Computed values

O3≡Si• center with its central Si replaced by P near the polar-face 4H-SiC/SiO₂ interface, 4.6 Å into the amorphous SiO2 from interface 1, the Si face, (0001), of 4H-SiC against SiO2 by DFT (r2SCAN) (remark: one site in one model; shallow levels aren't counted) → stable charge across the gap of 4H-SiC 0.00 e